First-principles data

We ran PBEsol on Pb2 S1 Te1 in P3m1, no. 156 and found that its ΔH<sub>f</sub> is -0.39 eV/atom.